When Ti-O bond breaking by H2O2(aq), without O-O scission, in TiO2 modeled as a Ti(OH)3-OTi(OH)3 cluster (1 M etchant, 3 more waters treated explicitly, bond from the metal to the incoming group forms first) is calculated with r2SCAN-D4/SMD//B3LYP-D4 (remark: this method missed its lab check; the change with temperature is unreliable; the metal has fewer neighbors than in many solids, so may react far more easily than its film; the metal may hold too few waters; ωB97M-V's barriers on metals are below measured ones; forms with a further bridge, which can be much lower, were left out), the log10 of the Eyring rate per bond in s⁻¹ (80 °C, 1 mol/L of etchant) is 5.5.
We ran ωB97M-V//ωB97X-D3(BJ) on the gas-phase dissociation W(O)Me⁺ → WMe⁺ + O (remark: not checked against measurements) and found that its dissociation energy at 0 K is 6.99 eV.
We ran r2SCAN+rVV10 on a short-circuited thin-film capacitor of (001)-oriented P4mm PbTiO3 contacted by the SrO planes of two SrRuO3(001) electrodes (17 cation planes thick, ending in TiO2, cubic perovskite SrRuO3 strained to fit the film, abrupt single-domain model, with Hf in place of all the outermost cations at its top interface, polarized away from the top interface) (remark: not checked against measurements; carriers spilled into the film in r2SCAN+rVV10, so barriers and fields reflect a pinned band edge, not the interface) and found that its out-of-plane zero-field polarization of the structure in the film's middle is 64.9 μC/cm².
We ran r2SCAN with HSE06 band edges + a polaron self-interaction correction on a Gd-on-In substitution (Gd(In)) in InAl7N8 in Cm (ordered alloy) (remark: such peaks were too low in GaN) and found that its emission peak if radiative (electron capture at charge +1) is 3.21 eV.
We ran r2SCAN meta-GGA on a C vacancy near the interface of SiO2 on 4H-SiC(11-20) (3.8 Å into the 4H-SiC from interface 2, at a site bonded to 4 Si, Fermi level at the VBM of 4H-SiC, against graphite) (remark: one site in one model; the carrier is trapped on other atoms nearby; not checked against measurements) and found that its formation energy (charge -2) is 8.75 eV.
When the reactant complex of the gas-phase oxidative addition Ir(MeCp) + H2O → IrH(MeCp)(OH) (triplet) is calculated with PBE0-D3(BJ)//ωB97X-D3(BJ) (remark: not checked against measurements; strong spin-orbit coupling is left out), the enthalpy at 298 K relative to the separated reactants is -86.7 kJ/mol.
When an Y-on-Sc substitution (Y(Sc)) in ScAl7N8 in Cm (ordered compound, μ_i set to the pure elements) is calculated with rev-vdW-DF2 with HSE06 band edges (remark: not checked against measurements), the formation energy with Fermi level in mid gap is 1.47 eV and the most stable charge with Fermi level in mid gap is 0.00 e.
When Te on P's site at the antiphase boundary on (110) in GaP in F-43m (after sliding sideways from the ideal structure, charge +1) is calculated with r2SCAN (VASP), the Bader charge of Te (on the site nearest the fault plane) is -0.2 e, the shortest Te-P distance (on the site nearest the fault plane) is 2.485 Å, the displacement of Te off its site (on the site nearest the fault plane) is 0.03 Å, the Bader charge of Te (far from the fault) is -0.5 e, the shortest Te-Ga distance (far from the fault) is 2.642 Å and the displacement of Te off its site (far from the fault) is 0.00 Å.
We ran HSE06-D3(BJ)//r2SCAN+rVV10 on the etch step (*Si)2SiH2 + H(g) → (*Si)SiH3 + *Si• (H• breaking the Si-Si back bond; once the site has reacted with 1 H2) on Si(100)-(2×1):H with one H on each dimer atom (surface area of 1.18 nm² per cell) (remark: not checked against measurements) and found that its reaction energy (from the separated reactants to the product) is -1.00 eV.
When a Si atom (in C6H14NSi; bonded to N, and to 3 Rh of the surface) of reacted SiH3(NiPr2) (split into C6H14NSi (on Rh) and 3 × H (on Rh)) on bare Rh(111) slab (surface concentration Γ = 1.01 nm⁻²) is calculated with PBEsol ΔSCF on r2SCAN+rVV10 geometries (remark: its lab check passed, but had no case like this; other products may be lower), the core-level Si 2p3/2 binding energy (from the Fermi level, calibrated to one measured line) is 99.45 eV.
When a Cl atom (bonded to Si of the surface) of reacted SiH2Cl2 (split into ClH2Si (on Ni and Si) and Cl (on Si)) on pristine NiSi(010) in the Pnma setting with b as the smallest lattice parameter (surface concentration Γ = 0.89 nm⁻²) is calculated with RPBE ΔSCF on r2SCAN+rVV10 geometries (remark: its lab check passed, but had no case like this; the thin slab distorts; the surface is metastable, as it has a lower form; other products may be lower), the core-level Cl 2p3/2 binding energy (from the Fermi level, calibrated to one measured line) is 198.76 eV.
We ran B3LYP-D4/C-PCM with no outer waters on [Cu(C3H6NO3)(H2O)2](aq) (distorted seesaw, singlet, ligand bound by 1 alcohol OH and 1 amine N, protonated at coordinated alcohol O; ligand, in any protonation state: L-serinate) (remark: a structure keeps a stray imaginary mode) and found that its highest harmonic wavenumber is 3821 cm-1.